Computed values

Al1 Pd1 Sn1 (F$\bar{4}$3m, #216); TPSS; N(E) within ~0.4 eV of E$_{F}$ 0.323 states/eV per atom
Ta3N2S (P63/mmc); HSE06; N(E) within ~0.4 eV of E$_{F}$ 0.430 states/eV per atom
Au4 Bi1 Ca4 Sb3 (P$\bar{4}$3m, #215), constrained to the Sr$_{4}$Au$_{4}$BiSb$_{3}$ lattice; r2SCAN+SOC; N(E) within ~0.4 eV of E$_{F}$ 0.110 states/eV per atom
CrGa4 (Im-3m); r2SCAN (remark: doubtful); N(E) within ~0.4 eV of E$_{F}$ 0.173 states/eV per atom
Ru1 Ta1 (Cmmm, #65); HSE06; N(E) within ~0.4 eV of E$_{F}$ 0.597 states/eV per atom
Mg2 Mn1 Y2 Zn1 (I4mm, #107); HSE06; N(E) within ~0.4 eV of E$_{F}$ 0.486 states/eV per atom; near-E$_{F}$ spin polarization -26.74 %; largest on-site spin moment 4.602 μ_B
Cr4 Mg1 (P$\bar{1}$, #2); MGGAC; N(E) within ~0.4 eV of E$_{F}$ 0.842 states/eV per atom
TiNbTa4C6 (C2/m); HSE06; N(E) within ~0.4 eV of E$_{F}$ 0.252 states/eV per atom; G$_{H}$ 236.7 GPa; Hill Young's modulus E$_{H}$ 575.0 GPa; Γ-point frequency of the computational cell's topmost phonon branch 715.6 cm-1; formation energy referenced to the Immm phases of TiTa$_{2}$C$_{3}$ and NbTa$_{2}$C$_{3}$ -2.719 meV atom⁻¹; Voigt-Reuss-Hill Poisson ratio ν$_{VRH}$ 0.214
C1 Si3 (Pmmn, #59); LDA+SOC; N(E) within ~0.4 eV of E$_{F}$ 0.108 states/eV per atom
Ta6C5 (C2/m); optB86b-vdW; N(E) within ~0.4 eV of E$_{F}$ 0.322 states/eV per atom
Se3 Te1 V1 W1 (P3m1, #156); rVV10; N(E) within ~0.4 eV of E$_{F}$ 0.338 states/eV per atom; near-E$_{F}$ spin polarization -21.39 %; largest on-site spin moment 0.932 μ_B
Ag2 In2 S3 Se1 (Pm, #6); LAK; N(E) within ~0.4 eV of E$_{F}$ 0.047 states/eV per atom
Co1 Ti4 V1 (P4/mmm, #123); PBEsol; N(E) within ~0.4 eV of E$_{F}$ 1.580 states/eV per atom; Γ-point frequency of the computational cell's topmost phonon branch 284.7 cm-1
Co4Ni2Al3In3 (I4/mmm); LDA; N(E) within ~0.4 eV of E$_{F}$ 0.657 states/eV per atom; near-E$_{F}$ spin polarization 1.65 %; largest on-site spin moment 0.325 μ_B
Fe9Al2Zn (P-3m1); PBEsol+SOC; N(E) within ~0.4 eV of E$_{F}$ 0.794 states/eV per atom; largest on-site spin moment 2.382 μ_B; maximum absolute site-resolved orbital moment m$_{orb}$ 0.060 μ_B
TiTaNbC3 (P4mm); AM05; N(E) within ~0.4 eV of E$_{F}$ 0.315 states/eV per atom